With DFT (r2SCAN), we obtain for the (112) surface of SmFe2SiC [Cmcm] an adsorption energy of H by r2SCAN of -1.006 eV, an adsorption energy of CO by r2SCAN of -2.43 eV and an adsorption energy of H less that of CO by r2SCAN of 1.42 eV. Calculations on V₂CuAg₂BaO₈ [P-1, No. 2] with DFT (r2SCAN) yield a largest atomic moment of 0.68 μB, a magnetisation of 0.00 T and a lead of parallel spins over the best other order of -1 meV per magnetic atom. Calculations on Sr2Sn3O8 [P63mc] with r²SCANh yield a volume of 15.4 Å³/atom. With r²SCAN+rVV10, we obtain for Ge₁₂Sb₆NTe₂₄ [Cm, No. 8] (no spin) a calculated band gap of 0.00 eV. With DFT (r2SCAN), we obtain for the (10-11) surface of Ca2Pd3Ge [R-3m] a surface energy of 1.09 J/m2. Calculations on Fe5Si3 [P63/mcm] (double counting: fixed, kelvin: 600) with r²SCAN+DMFT at 600 K with a fixed double counting yield a magnetic ions' share of the states at the poorer edge of the gap by DMFT, taken as 0 if there is no gap or a wide band sets it of 0.00 %. Calculations on ZrSrGeO₅ [C2/c, No. 15] with hybrid DFT (HSE06) yield a calculated band gap of 5.49 eV. Calculations on Sn₂As₂Te₅ [P-3m1, No. 164] with r²SCAN+rVV10 yield a density of 6.42 g/cm³, an energy above competing phases of 34 meV/atom and a cohesive energy of 2.94 eV/atom. Calculations on an antiperovskite CuFe₃N(100) slab with RPBE yield an adsorption energy of H by RPBE of -0.66 eV, an adsorption energy of N by RPBE of 0.34 eV and an adsorption energy of H less that of N by RPBE of -0.999 eV. With the study of a molecule's splitting in DFT (r²SCAN, on a path from the gas that only a learned potential relaxed), we obtain for an Os₂Zr₄C(211) slab [Fd-3m, No. 227] (remark: on the first side of (211)) a barrier to splitting gaseous H2 in r2SCAN of 0 eV. Calculations on an interstitial C atom in Pt₄Pd₄Nb [I4/mmm, No. 139] with DFT (r2SCAN) yield a binding energy of one added C atom of -1.62 eV, a volume that one added C atom takes up of 9.3 Å³ and a change of the cell's net moment with one C atom added of 0.00 μB. Calculations on BiIn₂Sb [P-4m2, No. 115] with r²SCAN+rVV10 yield an energy of formation of -0.12 eV/atom.